DFT results

Q: What does r2SCAN meta-GGA give for CdSnSbP in I212121?
A: The mass density is 5.32 g/cm3 and the cohesion energy is 2.65 eV/atom.